{"compound": "alpha-alumina", "system": "antimony replacing aluminum, charge +1, spin 1/2, about C3 symmetry, nucleus: Al with 6 O at 1.84 to 1.98 Å, 3.25 Å from the atom with the most spin, mean of 3 alike", "method": "HSE", "remark": "this charge is never the stable one", "²⁷Al CQ [MHz]": 2.57, "ηQ": 0.50, "Voronoi atomic spin population ρ [electrons]": 0.000}